Calculated properties

- adsorbate-free Si(001)-(2×1) strained biaxially by −1.5% in the surface plane, neutral Pb atom on Si's site, surface supercell of 2.29 nm²: r2SCAN+rVV10 avg. Pb-host bond length (top atomic layer) 2.76 Å, mean distance from Pb in the second atomic layer to its bonded host neighbours 2.71 Å, average Pb–host bond length, third atomic layer, between dimer rows 2.60 Å, ⟨d(Pb–host)⟩, layer 3, under a dimer row 2.79 Å, mean Pb–host bond length at a layer-4 site between the dimer rows 2.59 Å, mean Pb–host bond length in the fourth atomic layer (under a dimer row) 2.57 Å